Simulation summary

With r2SCAN, we obtain for Zn11IrY (C2/m) an average Bader volume of Y of 15.9 Å³, an average Bader volume of Ir of 21.0 Å³ and an average Bader volume of Zn of 14.6 Å³.
With r2SCAN, we obtain for ScNb2Ga2 (P4/mbm) a magnetic moment per atom of 0.16 Bohr magnetons per atom.
With r2SCAN, we obtain for AlCu2Y6 (Immm) an intensity reflection coefficient at 450 nm of 49 %, an intensity reflection coefficient at 550 nm of 51 %, an intensity reflection coefficient at 633 nm of 57 % and an intensity reflection coefficient at 650 nm of 58 %.
With r2SCAN, we obtain for PdCaSrO3 (C2/m) a closest Pd–O contact distance of 1.98 Å, a closest Ca–O contact distance of 2.33 Å and a closest Sr–O contact distance of 2.40 Å.
Calculations on Bi9La2Ca (P4/mmm) with r2SCAN+rVV10 yield a C_abs/V of a small sphere in water (400–700 nm) of 13 μm²/μm³ and a C_abs/V of a small sphere in water (700–1350 nm) of 3.4 μm²/μm³.
With r2SCAN, we obtain for Rh5TiSc6 (Cmmm) a density of states at the Fermi level of 0.37 per eV per atom.
With r2SCAN+U, we obtain for Ba7CrB6O18 (P-1) an opposite-spin valence band edge below the VBM of 0.03 eV and a fully spin-polarised energy range at the bottom of the conduction band of 1.91 eV.
With r2SCAN+rVV10, we obtain for Ge2AsTe6 (C2/c) a n(Ge 4s) per atom summed over filled states of 1.7, an occupied Ge 4s band center relative to the Fermi level of -8.00 eV, a n(Ge 4p) per atom summed over filled states of 2.4, an occupied Ge 4p band center relative to the Fermi level of -4.30 eV, a n(As 4s) per atom summed over filled states of 1.9 and an occupied As 4s band center relative to the Fermi level of -10.82 eV.
With r2SCAN, we obtain for InIr5Sc2B2 (P4/mbm) an average interband contribution to Im(ε) in the 800–2500 nm range of 24.
With r2SCAN, we obtain for PdTl3Li3O8 (R-3m) a n(O 2p) per atom summed over filled states of 5.0 and a DOS-weighted average of E − E_VBM over occupied O 2p states of -2.35 eV.
Calculations on CsAcO2 (R-3m) with r2SCAN yield a V/N of 22.9 A^3/atom.
Calculations on Ru5Ti2SiB2 (P4/mbm) with r2SCAN yield an intensity reflection coefficient at 450 nm of 52 %, an intensity reflection coefficient at 550 nm of 53 %, an intensity reflection coefficient at 633 nm of 55 % and an intensity reflection coefficient at 650 nm of 55 %.